{"compound": "the first transition state in the aqueous cleavage of the Cd-S bond of Cd(OH)(H2O)2-SH (a cluster model of CdS) by HCl", "system": "3 further explicit waters, etchant at 1 mol/L, its parts already together, a path on which the metal first binds the new group; at this point: Cd-Cl forms", "method": "B3LYP-D4/C-PCM", "Cd–S distance to the leaving group [angstrom]": 2.488, "imaginary frequency magnitude [1/cm]": 64, "bond-forming Cd–Cl distance [angstrom]": 3.025, "attack angle relative to the bond to the leaving group [degrees]": 178}